DFT results

| formula | space group | case | theory | result |
|---|---|---|---|---|
| AuBaAs2 | Cmcm | - | r2SCAN+rVV10 | interband ε_2 at 0.5 eV 34; interband ε_2 at 0.75 eV 17; interband ε_2 at 1 eV 12; interband ε_2 at 1.25 eV 9.1; interband ε_2 at 1.5 eV 7.8; interband ε_2 at 2 eV 7.2 |
| In3AgLa | C2/m | - | r2SCAN | unscreened intraband plasma energy 3.75 eV; smallest principal value of unscreened ħω_p 3.10 eV; lowest plasmon energy ħω_pl 11.18 eV; plasmonic quality factor −ε_1/ε_2 at 633 nm 0.35; solar absorptance at zero transmittance 33 %; VLT (10 nm film) 17 % |
| Ca5CoO6 | C2/m | - | r2SCAN+U | formation enthalpy -2.91 eV atom⁻¹ |
| C9H8MnO8 | P-1 | - | r2SCAN+rVV10 | theoretical minimum direct band gap 2.02 eV |
| Mo5V5Nb2 | C2/m | - | r2SCAN | average QTAIM charge of Nb 0.32 e; average QTAIM charge of V 0.53 e; average QTAIM charge of Mo -0.66 e |
| AuBiS2 | P1 | - | r2SCAN+rVV10 | m_e* 0.40 m₀ |
| SrS4O13 | C2/c | - | r2SCAN shifted to the HSE06 gap | n (λ = 589 nm, E at 25° to c) 1.62; index of refraction along b at a wavelength of 589 nm 1.63; principal refractive index at 589 nm (17° from a) 1.63 |
| Ni2LaCaSb2 | P63/mmc | Sb-121 Mossbauer data | r2SCAN | Sb isomer shift relative to InSb 2.07 mm/s; Sb Mössbauer quadrupole coupling constant e²qQ 1.40 mm/s; EFG V_zz (Sb) -3.20 ×10²¹ V/m²; EFG asymmetry parameter η at the Sb site 0.00 |